Calculated properties

According to PBEsol, hexagonal yttrium sesquioxide (P3̄m1) (uniaxial [112̄0] strain of -1%) has an orientationally averaged effective hole mass (harmonic average) of 0.874 mₑ, a ΔE vs. the undeformed cell of 0.374 meV per atom and a tension-positive uniaxial stress of -0.887 GPa.